Simulation summary

TiAl [P4/mmm], L1₀ structure, shear on the (111) plane in the [11-2] direction, all other stress components relaxed; r2SCAN (remark: run without spin, though a magnetic state lies lower at the highest stress; past the first instability in r2SCAN); lowest phonon frequency at 14% shear strain (small-supercell wavevectors, translational modes excluded, negative if imaginary): -1.11 THz; lowest phonon frequency at 17.5% shear strain (small-supercell wavevectors, translational modes excluded, negative if imaginary): -2.82 THz
vapor-phase ligand metathesis of Si(CH2CH3)3(CH3) with Zn(C2H5)2 giving Si(CH2CH3)4 and Zn(C2H5)(CH3); ωB97M-V//ωB97X-D3(BJ) (remark: not checked against measurements); Δ_rH(298 K): -11.3 kJ mol⁻¹; ΔG_rxn (100 °C, 1 bar): -7.8 kJ mol⁻¹; ΔG_rxn (200 °C, 1 bar): -6.7 kJ mol⁻¹; ΔG_rxn (300 °C, 1 bar): -5.5 kJ mol⁻¹; ΔG_rxn (400 °C, 1 bar): -4.3 kJ mol⁻¹